Computed values

| crystal | symmetry | case | measured | method | conduction band minimum below the vacuum level [eV] |
|---|---|---|---|---|---|
| MgGeO3 ilmenite | - | (0001) facet, 4.6 Å film | - | PBEsol | 1.8 |
| trigonal AlBN2 | No. 156 | (11-20) facet, 7.1 Å film | - | r2SCAN | 2.3 |
| trigonal NbSi3C4 | No. 156 | (11-20) facet, 6.3 Å film | - | PBEsol | 4.2 |
| wurtzite ZnO | - | (10-10) facet, 8.4 Å film | electron affinity = 4.6 eV (single crystal, (10-10) face, sputtered and annealed, extrapolated to time zero after annealing, ARUPS) | PBEsol | 4.8 |
| orthorhombic gallium aluminum nitride (GaAl2N3) | No. 44 | (010) facet, 14.1 Å film | - | PBE+D3(BJ) | 3.3 |
| trigonal lanthanum lutetium oxide (LaLuO3) | No. 156 | (11-20) facet, 7.5 Å film | - | PBE | 1.4 |
| cubic SrF2 | No. 225 | (111) facet, 16.6 Å film | - | HSEsol | 1.1 |
| monoclinic Hg4S2SeTe | No. 8 | (010) facet, 8.6 Å film | - | PBEsol | 4.6 |
| monoclinic SnGeBr2I2 | No. 10 | ultrathin sheet, 3 layers | - | LDA | 4.8 |
| scandium indium telluride (ScIn3Te4) | - | (100)-cut slab, about 8 Å thick, with Se for the outermost Te | - | rSCAN | 4.7 |
| rhombohedral Pb5SSe2Te2 | No. 160 | (010) facet, 8.8 Å film | - | LDA | 4.1 |
| monoclinic InTaO4 | - | (001) facet, 5.2 Å film | - | r2SCAN | 3.8 |